## monoclinic ZrO<sub>2</sub>, F at the O position (F<sub>O</sub>), charge 0, spin 1/2, on the O site with 3 Zr at a mean 2.09 Å, about C1 symmetry, nucleus: Zr with 7 O at 2.03 to 2.29 Å, 3.95 Å from the atom with the most spin
DFT-HSE06 results
remark: hardly checked against measurements for such a metal; the orbital term is left out, and may be large; the isotropic part lacks core polarization
axial hyperfine parameter b of ⁹¹Zr (defined by A∥ = a + 2b): 0.82 MHz

## HfZrO<sub>4</sub> (Pc), oxygen–zirconium divacancy (Va<sub>O</sub>–Va<sub>Zr</sub>), polar orthorhombic phase, Hf and Zr in alternate (001) planes, charge -1, spin 1/2, on the O site with 1 Hf and 2 Zr at a mean 2.11 Å, about C1 symmetry, nucleus: Zr with 8 O at 2.04 to 2.73 Å, 2.73 Å from the atom with the most spin
DFT-HSE06 results
remark: this charge is never the stable one; the isotropic part lacks core polarization
axial hyperfine parameter b of ⁹¹Zr (defined by A∥ = a + 2b): 0.26 MHz